DFT results

## amorphous InGaZnO4 (cooled at 3 K/ps), O atom (neighbours Zn at 1.95 Å (which has 4 O), In at 2.07 Å (5 O), In at 2.08 Å (4 O); 2.57 Å from the defect) at an O vacancy holding two H (charge 0; as two H on metals; the missing O was bonded to 2 In, 1 Ga and 1 Zn; nearest metals Ga at 1.7 Å, Zn at 2.0 Å, In at 2.2 Å, In at 2.6 Å and Zn at 3.3 Å)
DFT (r2SCAN) results
remark: not checked against measurements; a learned potential made the glass; with the core hole its sign may differ
initial-state chemical shift of the O 1s binding energy from its mean in the defect-free film: 0.28 eV
O 1s BE shift (initial state only, same atom, defective minus pristine): 0.52 eV